{"formula": "(0001) face of wurtzite-structure ZnO after hydroxylation, carrying 5.6 OH bridges per nm²", "case": "Sn atom (in C8H21N2Sn; bonded to 2 N and C, and to 2 O of the surface) of the adsorbed product of the step O-H* + Sn(tBu)(NMe2)3 → O-Sn(tBu)(NMe2)2* + HNMe2, coverage 0.92 per nm²", "xc": "PBEsol ΔSCF on r2SCAN+rVV10 geometries", "remark": "its lab check passed, but had no case like this; the slab has an unscreened polarization field; the slab's own field lowers the top's lines by roughly 0.2 eV against the substrate's; its calibration, in a metal, may not carry over; the product may have lower forms", "core-level Sn 3d5/2 binding energy (from the vacuum level of the adsorbate-free surface, calibrated to one measured line) [eV]": 489.08}
{"formula": "InGaZnO4 (amorphous, 6.9 surface OH per nm²)", "case": "Sn atom (in C4H12N2Sn; bonded to 2 N, and to 2 O of the surface) of the adsorbed product of the step O-H* + O-Sn(NMe2)3* → (O)2Sn(NMe2)2* + HNMe2 (earlier: Sn(NMe2)4 binds at O-H and loses NMe2 as HNMe2), coverage 0.86 per nm²", "xc": "PBEsol ΔSCF on r2SCAN+rVV10 geometries", "remark": "its lab check passed, but had no case like this; one small patch, and a learned potential made the glass; the surface is metastable, as it has a lower form; its calibration, in a metal, may not carry over; the product may have lower forms", "core-level Sn 3d5/2 binding energy (from the vacuum level of the adsorbate-free surface, calibrated to one measured line) [eV]": 490.68}
{"formula": "α-cristobalite SiO2(101) surface with 4.9 single silanol groups per nm²", "case": "Sn atom (in C5H15N2O3Sn; bonded to O and 2 N, and to O of the surface) of the adsorbed product of the step O-SnMe(NMe2)2* + O3 → O-Sn(NMe2)2(OOOMe)* (earlier: SnMe(NMe2)3 binds at O-H and loses NMe2 as HNMe2), coverage 0.61 per nm²", "xc": "HSE06 ΔSCF on r2SCAN+rVV10 geometries", "remark": "its lab check passed, but had no case like this; its calibration, in a metal, may not carry over; the product may have lower forms", "core-level Sn 3d5/2 binding energy (from the vacuum level of the adsorbate-free surface, calibrated to one measured line) [eV]": 493.20}